Calculated properties

1. InGaAl2O6 [Cm]: LDA hole mass (harmonic mean over directions) 2.490 m_e, energy of mixing from GaAlO3 and InAlO3 in the Cm structure -19.30 meV/atom
2. PbGe3TeSe3 [Cm, No. 8]: PBE hole mass (harmonic mean over directions) 0.307 m_e, shear modulus (Hill average) 13.53 GPa, Young's modulus (Hill average) 35.25 GPa, highest zone-centre vibration of the computed cell 172.5 cm⁻¹, Poisson's ratio (Hill average) 0.302, longitudinal speed of sound in a polycrystal 2.863 km/s
3. Ga3Al2AsSb4 [Cm]: LDA hole mass (harmonic mean over directions) 0.074 m_e
4. Ga6InAlN8 [Cm, No. 8]: PBEsol hole mass (harmonic mean over directions) 0.507 m_e, energy of mixing from InGa3N4 and AlGa3N4 in the Cm structure 4.402 meV/atom